Simulation summary

Q: What does DFT (PBEsol) give for Pt (Fm-3m, No. 225)?
A: The incompressibility is 290 GPa.
Experimentally, Pt (Fm-3m) has a bulk modulus of 277 GPa (isothermal).

Task: estimate the SevenNet-l3i5+D3(BJ) (machine-learned potential) result for TiSiO<sub>4</sub> (Cmmm, No. 65).
Answer: incompressibility 234 GPa

Q: What does DFT (PBEsol) give for CsCl-type AgSc?
A: The incompressibility is 95 GPa.

Q: What does DFT-LDA give for Ga<sub>4</sub>P<sub>2</sub>AsSb (P-42m, No. 111)?
A: The incompressibility is 75 GPa.

Task: estimate the MACE-MPA-0+D3(BJ) (machine-learned potential) result for KGdSeTe (R3m, No. 160).
Answer: incompressibility 32 GPa

Q: What does MACE-MPA-0 (machine-learned potential) give for rock-salt ZrN (Fm-3m, No. 225)?
A: The incompressibility is 250 GPa.
As measured, ZrN (Fm-3m) has a bulk modulus of 249 GPa (cubic rocksalt).

Task: estimate the SevenNet-0 (machine-learned potential) result for wurtzite InP.
Answer: incompressibility 57 GPa
Experiment gives InP (F-43m) a bulk modulus of 72.9 GPa.

Task: estimate the r2SCAN meta-GGA result for LiPd2Sn (Fm-3m).
Answer: incompressibility 119 GPa

Q: What does GFN1-xTB (tight binding) give for WCo<sub>3</sub>Si<sub>8</sub> (Cmmm, No. 65) (remark: doubtful: it relaxed to a cell whose proportions differ from the given one's by over 8%)?
A: The incompressibility is 159 GPa.

Task: estimate the SevenNet-l3i5 (machine-learned potential) result for Mg2SnGeO6 (R3).
Answer: incompressibility 169 GPa

Q: What does DFT (PBEsol) give for B2 ScAl (Pm-3m, No. 221)?
A: The incompressibility is 81 GPa.

Q: What does DFT (PBE) give for InAlO3 (R32)?
A: The incompressibility is 186 GPa.